Simulation summary

ilmenite-structured ZnTiO3(10−14) covered by CuAu(101); r2SCAN+rVV10 with HSE06 band edges; Schottky barrier height for electrons: 1.51 eV
ScNi5/Si(100) interface; r2SCAN with HSE06 band edges (remark: this method failed its lab check); Schottky barrier height for electrons: 0.27 eV; Schottky barrier height for holes: 0.85 eV
TiSb2/c-BN(001) interface; r2SCAN with HSE06 band edges (remark: this method failed its lab check); Schottky barrier height for electrons: 2.83 eV; Schottky barrier height for holes: 2.96 eV
hexagonal Hf5Si3(0001) on top of trigonal CaZn2P2(0001); r2SCAN+rVV10 with HSE06 band edges (remark: this method failed a lab check: a barrier's change between two metals on one substrate); Schottky barrier height for electrons: 0.51 eV; Schottky barrier height for holes: 0.98 eV
Hf3Si2/ZnTe(001) interface; r2SCAN with HSE06 band edges (remark: this method failed a lab check: a barrier's change between two contacts on one III–V crystal; this method failed a lab check: a barrier's change between two nitrides or other such compounds on Si or Ge); Schottky barrier height for electrons: 1.49 eV; Schottky barrier height for holes: 0.47 eV
Dy/4H-SiC(000-1) interface; r2SCAN with HSE06 band edges (remark: this method failed its lab check; 4f levels left out); Schottky barrier height for electrons: 2.19 eV; Schottky barrier height for holes: 0.94 eV
TaSi2 on InGaAs2(001); r2SCAN with HSE06 band edges (remark: this method failed a lab check: a barrier's change between two contacts on one III–V crystal; this method failed a lab check: a barrier's change between two nitrides or other such compounds on Si or Ge); Schottky barrier height for electrons: -0.11 eV; Schottky barrier height for holes: 0.62 eV
orthorhombic perovskite-structured CaZrO3(001) covered by Rh(001); r2SCAN+rVV10 with HSE06 band edges; Schottky barrier height for electrons: 2.20 eV
P63/mmc Nb2GaC(10-10) on C2/m SrBi2O4(100); r2SCAN+rVV10 with HSE06 band edges (remark: this method failed a lab check: a barrier's change between two metals on one substrate); Schottky barrier height for electrons: 0.28 eV; Schottky barrier height for holes: 3.26 eV
TiNi3/Si(100) interface; r2SCAN with HSE06 band edges (remark: this method failed its lab check); Schottky barrier height for electrons: 0.38 eV; Schottky barrier height for holes: 0.74 eV
orthorhombic PtSi(011) on top of orthorhombic BaMgF4(010); r2SCAN+rVV10 with HSE06 band edges (remark: this method failed a lab check: a barrier's change between two metals on one substrate); Schottky barrier height for electrons: 2.54 eV; Schottky barrier height for holes: 6.93 eV
Tm/CdTe(001) interface; r2SCAN with HSE06 band edges (remark: this method failed a lab check: a barrier's change between two contacts on one III–V crystal; this method failed a lab check: a barrier's change between two nitrides or other such compounds on Si or Ge; 4f levels left out); Schottky barrier height for electrons: -0.09 eV; Schottky barrier height for holes: 1.34 eV